Computed values

LiNbO3-type magnesium metastannate, -2% [0001] uniaxial strain; DFT-PBEsol (remark: without LO-TO splitting); highest phonon wavenumber at q = 0 (without LO–TO splitting): 675 cm^-1
Sc6InAlN8 [Pmmm]; PET-OMat-S+D3(BJ) (machine-learned potential) (remark: without LO-TO splitting); highest phonon wavenumber at q = 0 (without LO–TO splitting): 668 cm^-1